Compound & Space group & Case & Theory & Surface energy σ [J/m²] \\
\hline
WGeSi(110) surface & I4mm & 13.9 Å film & GGA-PBE & 1.96 \\